DFT results

formula & system & method & remark & result \\
\hline
OH-terminated disordered RuO$_{2}$ layer on Ru(0001) at 3.8 OH/nm², modelling native ruthenium oxide & reaction HfCl4 → HfCl3* + Cl* at a full inhibitor layer of 3-hexyne (bound by hexyne → C6H10*; 0.6 per nm²), lateral cell area 1.57 nm², under 10 Pa of gas & transition-state theory on optB88-vdW//r2SCAN+rVV10 & not checked against measurements; its electronic state is in doubt; one patch of a glass that a learned potential made; the product can fall back, so it assumes a further step that takes 1 s; with estimated vibrations & log10 of the net rate per site in s⁻¹ at 150 °C, ignoring competing reactions -3.5; log10 of the net rate per site in s⁻¹ at 250 °C, ignoring competing reactions -2.8; log10 of the net rate per site in s⁻¹ at 350 °C, ignoring competing reactions -2.4 \\
clean W(110) surface & reaction Mo(cht)(CO)3 → C10H7MoO3* + H* (by C-H scission; Mo(cht)(CO)3 = tricarbonyl(cycloheptatriene)molybdenum) at a full inhibitor layer of butylphosphonic acid (bound by BuPO3H2 → PC4H10O3* + ½ H2; 5.4 per nm²), lateral cell area 1.48 nm², under 10 Pa of gas & transition-state theory on rev-vdW-DF2//r2SCAN+rVV10 & not checked against measurements; a surface atom is drawn up, over an unknown barrier; from a constrained structure, not a true saddle; the final products' energy is unknown; the inhibitors move aside, over an unknown barrier; with estimated vibrations & log10 of the net rate per site in s⁻¹ at 150 °C, ignoring competing reactions -113.4; log10 of the net rate per site in s⁻¹ at 250 °C, ignoring competing reactions -92.6; log10 of the net rate per site in s⁻¹ at 350 °C, ignoring competing reactions -78.5 \\
bare (100) face of TiN & reaction Si2Cl6 → SiCl3* + SiCl3* at a full inhibitor layer of aniline (bound by aniline → C6H6N* + ½ H2; 4.5 per nm²), lateral cell area 1.78 nm², under 10 Pa of gas & transition-state theory on rev-vdW-DF2//r2SCAN+rVV10 & not checked against measurements; a higher saddle may lie on the way; a product has no bond to the surface, and might desorb; its electronic state is in doubt; other bonds change too; the inhibitors move aside, over an unknown barrier; the product can fall back, so it assumes a further step that takes 1 s; with estimated vibrations & log10 of the net rate per site in s⁻¹ at 250 °C, ignoring competing reactions -38.6; log10 of the net rate per site in s⁻¹ at 400 °C, ignoring competing reactions -33.1; log10 of the net rate per site in s⁻¹ at 550 °C, ignoring competing reactions -29.6 \\
α-cristobalite SiO$_{2}$(101) surface with 4.9 NH$_{2}$ groups per nm² & reaction N-H* + Hf(MeCp)2Me(OMe) → N-Hf(MeCp)2(OMe)* + CH4 (Hf(MeCp)2Me(OMe) = methoxo(methyl)bis(methylcyclopentadienyl)hafnium), 1.63 nm² supercell & ωB97M-V//r2SCAN+rVV10 & not checked against measurements; the slab has a lower form; the surface is metastable, as it has a lower form & ΔE$_{rxn}$ (separated reactants → adsorbed products) -1.91 eV; reaction energy from the separated reactants to the separated products -1.65 eV; energy of desorption of the volatile product 0.26 eV \\
amorphous Si$_{3}$N$_{4}$ with 4.3×10¹⁴ cm⁻² NH$_{2}$ and 4.3×10¹⁴ cm⁻² NH & reaction [C8H17O3P]H* + Ru(EtCp)2 → [C8H17O3P]Ru(EtCp)* + EtCpH (Ru(EtCp)2 = bis(ethylcyclopentadienyl)ruthenium) at a full inhibitor layer of octylphosphonic acid (bound by OctPO3H2 + NH2* → PC8H18O3* + NH3; 4.3 per nm²), less one molecule per cell,, lateral cell area 1.16 nm², under 10 Pa of gas & transition-state theory on HSE06-D3(BJ)//r2SCAN+rVV10 & not checked against measurements; its edge-sharing tetrahedra may be unusually reactive; one patch of a glass that a learned potential made; the reference layer relaxed to a lower form; the separated products may be too high; the slab has a lower form; with estimated vibrations & Arrhenius activation energy for product desorption into the gas phase at 250 °C 1.59 eV; decadic logarithm of the rate constant for release of the gaseous product from the surface in s⁻¹ at 250 °C 3.3 \\
θ-TaN(0001), with a full layer of NH in the places of the next N & reaction N-H* + Hf(NMe2)4 → N-Hf(NMe2)3* + HNMe2 (Hf(NMe2)4 = tetrakis(dimethylamido)hafnium), lateral cell area 0.89 nm², under 10 Pa of gas & transition-state theory on r2SCAN+rVV10 & this method missed its lab check on sticking probabilities; a structure isn't fully relaxed; crowded by its periodic images; its electronic state is in doubt & Arrhenius activation energy of the reaction from the adsorbed state at 250 °C 0.54 eV; log10 of the attempt frequency for reaction from the adsorbed state in s⁻¹ at 250 °C 8.5; log10 of the rate constant from the adsorbed state in s⁻¹ at 250 °C 3.3; lg(k$_{rev}$/s⁻¹), T = 250 °C 6.8 \\
GaN(0001) fully covered by OH and H$_{2}$O in a 3:1 ratio, one per top Ga site & reaction MoF6 → MoF5* + F*, lateral cell area 1.05 nm², under 10 Pa of gas & transition-state theory on r2SCAN+rVV10 & this method missed its lab check on sticking probabilities; includes a surface proton's move; other bonds change too; the polar slab has an unscreened field; the product can fall back, so it assumes a further step that takes 1 s; the saddle may be that of another motion; the slab has a lower form; with estimated vibrations & log10 of the net rate per site in s⁻¹ at 150 °C, ignoring competing reactions -1.6; log10 of the net rate per site in s⁻¹ at 250 °C, ignoring competing reactions 1.3; log10 of the net rate per site in s⁻¹ at 350 °C, ignoring competing reactions 1.2; log10 of the net rate per site in s⁻¹ at 450 °C, ignoring competing reactions -0.9 \\
Si$_{0.5}$Ge$_{0.5}$(100) with Si–Ge dimers each carrying OH on the Si and H on the Ge, the OH alternating sides along the row & reaction O-H* + Ru(tmm)(CO)3 → O-Ru(CO)3(tmm·H)* (Ru(tmm)(CO)3 = tricarbonyl(trimethylenemethane)ruthenium), 1.22 nm² supercell & optB88-vdW//r2SCAN+rVV10 & r2SCAN+rVV10 missed its lab check on barriers; a lower path may exist; one random arrangement of the alloy; the saddle covers only part of the step; the saddle may be that of another motion & activation barrier from the adsorbed state 0.96 eV; transition-state energy relative to the separated reactants 0.23 eV \\
hydroxylated wurtzite ZnO(0001), with 5.6 bridging OH per nm² & tricarbonyl(trimethylenemethane)ruthenium adsorbed on a full inhibitor layer of (dimethylamino)trimethylsilane (bound by SiMe3(NMe2) + H* → SiC3H9* + C2H7N; 2.8 per nm²), less one molecule per cell,, 1.44 nm² cell & optB88-vdW//r2SCAN+rVV10 & not checked against measurements; the polar slab has an unscreened field & adsorption energy for molecular (undissociated) adsorption, negative if favourable -0.99 eV \\
clean Cu(111) surface & reaction HfCl4 → HfCl3* + Cl* at a full inhibitor layer of thiophene (bound by thiophene → C4H3S* + ½ H2; 4.7 per nm²), lateral cell area 1.48 nm², under 10 Pa of gas & transition-state theory on rev-vdW-DF2//r2SCAN+rVV10 & not checked against measurements; the inhibitors move aside, over an unknown barrier; with estimated vibrations & Arrhenius activation energy of the reaction from the adsorbed state at 250 °C 1.32 eV; log10 of the rate constant from the adsorbed state in s⁻¹ at 250 °C 0.4; lg(k$_{rev}$/s⁻¹), T = 250 °C 11.9; log10(forward TOF / s⁻¹) at 250 °C, without the back reaction -9.6 \\
amorphous HfO$_{2}$ with 6.7 OH/nm² & reaction O-H* + HfCp(OMe)3 → O-Hf(OMe)3* + CpH (HfCp(OMe)3 = (cyclopentadienyl)trimethoxohafnium) at a full inhibitor layer of aniline (bound by aniline + OH* → C6H6N* + H2O; 4.2 per nm²), lateral cell area 1.19 nm², under 10 Pa of gas & transition-state theory on rev-vdW-DF2//r2SCAN+rVV10 & not checked against measurements; from a constrained structure, not a true saddle; one patch of a glass that a learned potential made; the final products' energy is unknown; with estimated vibrations & log10 of the net rate per site in s⁻¹ at 150 °C, ignoring competing reactions -44.6; log10 of the net rate per site in s⁻¹ at 250 °C, ignoring competing reactions -37.5; log10 of the net rate per site in s⁻¹ at 350 °C, ignoring competing reactions -32.6 \\
bare (100) face of TiC & reaction Hf(NMe2)4 → C8H23HfN4* + H* (by C-H scission; Hf(NMe2)4 = tetrakis(dimethylamido)hafnium) at a full inhibitor layer of butanethiol (bound by BuSH → C4H9S* + H*; 2.5 per nm²), less one molecule per cell,, 1.21 nm² supercell & r2SCAN+rVV10 & - & reacting C-H distance at the transition state (shorter of two) 1.31 Å; longer reacting C-H distance at the transition state 1.62 Å; transition-state C–C distance between the reacting atoms 2.92 Å \\
Mo(110)-(2×1)-O (0.5 ML, threefold hollow sites) & reaction Ru(tmm)(CO)3 → RuC6H6O2* + CO* (Ru(tmm)(CO)3 = tricarbonyl(trimethylenemethane)ruthenium), 1.12 nm² supercell & r2SCAN+rVV10 & this method missed its lab check on barriers & transition-state energy relative to the separated reactants -0.46 eV \\
amorphous Al2O3 with 7.2 OH per nm² & MoO2Cl2 adsorbed on a full inhibitor layer of (dimethylamino)dimethyl(octyl)silane (bound by SiMe2(nOct)(NMe2) + H* → SiC10H23* + C2H7N; 2.7 per nm²), 1.11 nm² cell & transition-state theory on r2SCAN+rVV10 & not checked against measurements; one patch of a glass that a learned potential made; the slab has a lower form; with estimated vibrations & Arrhenius parameter E$_{a}$ of molecular desorption at 400 °C 0.48 eV; log10 A (s⁻¹), molecular desorption, 400 °C 16.4; log10 of the first-order rate constant for molecular desorption in s⁻¹ at 250 °C 11.8; log10 of the first-order rate constant for molecular desorption in s⁻¹ at 400 °C 12.8 \\
clean Ru(0001) surface & reaction Ru(tmm)(CO)3 → C7H5O3Ru* + H* (by C-H scission; Ru(tmm)(CO)3 = tricarbonyl(trimethylenemethane)ruthenium) at a full inhibitor layer of 1-octanethiol (bound by OctSH → C8H17S* + ½ H2; 5.7 per nm²), less one molecule per cell,, 1.57 nm² supercell & optB88-vdW//r2SCAN+rVV10 & not checked against measurements; a higher saddle may lie on the way; the inhibitors move aside, over an unknown barrier; the reference layer relaxed to a lower form; the top may be a constrained point on the way into the layer & transition-state energy relative to the separated reactants 0.93 eV; TS energy on the inhibited surface relative to that on the uninhibited surface, each at its best site 3.65 eV \\
wz-CoO(0001) with 5.7 bridging OH nm⁻², as a model of the native oxide on cobalt & reaction MoO2Cl2 → MoO2Cl* + Cl* at a full inhibitor layer of aniline (bound by aniline + OH* → C6H6N* + H2O; 3.6 per nm²), less one molecule per cell,, 1.40 nm² supercell & r2SCAN+rVV10 & not checked against measurements; from a constrained structure, not a true saddle; the constraint may raise the top & transition-state energy relative to the separated reactants -2.17 eV; activation barrier from the adsorbed state 0.07 eV; TS energy on the inhibited surface relative to that on the uninhibited surface, each at its best site 0.31 eV \\
bare W-terminated (0001) WC & reaction MoO2Cl2 → MoOCl* + O* + Cl* (in which further bonds part too), 0.88 nm² supercell & r2SCAN+rVV10 & this method missed its lab check on barriers; a bond of the adsorbed molecule is much longer than in the gas; a lower path may exist; a lower, reacted state exists; a structure isn't fully relaxed; other bonds change too & activation barrier from the adsorbed state 1.24 eV \\
bare Si(100), with buckled dimers (p(2×2)) versus amorphous HfO2 with 6.7 OH per nm² & initial uptake of Si2H6 with no inhibitor, precursor at 10 Pa & transition-state theory on optB88-vdW//r2SCAN+rVV10 (no better than guessing on published processes) & r2SCAN+rVV10 missed its lab check on sticking probabilities; first steps on ideal surfaces, not a film's selectivity; one patch of a glass that a learned potential made; this approach missed its lab check on selectivity & log₁₀ of the uptake rate on bare Si relative to that on HfO$_{2}$ (T = 400 °C) 3.7 \\